At the DFT (r2SCAN) level, polar o-HfO2 with 6.25% of the cations replaced by Ce (+2% biaxially strained (111) film, disorder represented by a single Hf30Ce2O64 SQS, concerted polarization flip, polar and spacer layers exchanging roles) (remark: the same calculation in r2SCAN+rVV10 missed its lab check; another path to the same state is lower; real films switch at far lower fields) shows a forward intrinsic coercive field (maximum-slope estimate from the switching path) of 9.8 MV/cm and an Ec,int from the path's maximum slope, backward direction of 9.8 MV/cm.
At the RPBE level, Si at the Σ5 (001) twist grain boundary in fcc Cu (one solute atom per 0.64 nm²) (remark: the same calculation in r2SCAN missed its lab check) shows a minimum segregation energy over all sites, relative to a substitutional site in bulk Cu (negative if bound) of -0.14 eV.
At the DFT (r2SCAN) level, C on Si's site next to Ge on Si's site in α-quartz SiO2 (P3221) (charge 0, C1 symmetry, local vibrational mode: the 5th highest of 5, in a phonon gap) (remark: its lab check passed, but had no case like this; may lie within the host's longitudinal optical band) shows a harmonic vibrational frequency shift on substituting ¹³C for the defect's ¹²C of -6.2 1/cm.
At the optB88-vdW//rev-vdW-DF2 level, IrAl(110) slab with Al/Ir termination and a NO adsorbate layer (lateral cell area: 1.02 nm²) (remark: not checked against measurements; lies above a mixture of thinner and denser layers in rev-vdW-DF2) shows an E_ads per adsorbate at 8.8 nm⁻² (average, negative = bound) of -1.56 eV.
According to LAK on r2SCAN geometries, an O atom (bonded to 2 In and 2 Zn; 3.63 Å from the defect) at interstitial H (charge -1; as a hydroxyl; nearest metals In at 2.6 Å, In at 2.8 Å, Zn at 2.8 Å, In at 2.9 Å and Zn at 3.0 Å) in amorphous In-Ga-Zn oxide (In:Ga:Zn = 4:2:3) (remark: such values missed their lab check; a learned potential made the glass; it may ionize in a larger cell; metals trap two of the electrons, and in HSE06 such forms are almost never as stable as charge +1; the sign means little, as η is near 1) has a ¹⁷O QCC (C_Q) of 2.35 MHz.
According to DFT (r2SCAN), an O atom (bonded to 3 In and 1 Ga; 2.44 Å from the defect) at an O vacancy (charge 0; the missing O was bonded to 3 In and 1 Ga; nearest metals In at 1.7 Å, In at 2.0 Å, Ga at 2.2 Å, In at 2.7 Å and Ga at 3.3 Å) in amorphous In-Ga mixed oxide with a molar In-to-Ga ratio of 2:1 (remark: not checked against measurements; a learned potential made the glass; includes a lasting rearrangement of the glass; with the core hole its sign may differ) has an O 1s binding energy shift in the initial-state approximation, relative to the O mean in the pristine film of 0.54 eV and a change in the atom's initial-state O 1s binding energy on introducing the defect of 0.63 eV.
According to r2SCAN molecular dynamics, one impact of a neutral 14 eV Ar atom on graphite (0001) substrate (45° off normal, 0 K slab, initial line of flight 1.90 and 1.47 Å from two C atoms of the top layer, depth z positive into the slab from the outermost host atom) (remark: one trajectory, not a mean) has a potential energy change at 146.6 fs of 2.83 eV.
According to HSE06-D3//r2SCAN+rVV10, acetylacetone (enol) adsorbed on fluorinated monoclinic ZrO2(-111), with 18.0 F per nm² (adsorbed without dissociation, 0.75/nm²) (remark: not checked against measurements; the surface is metastable, as it has a lower form; a bond of the surface opens) has an Ead (negative values indicate attraction to the surface) of -1.46 eV.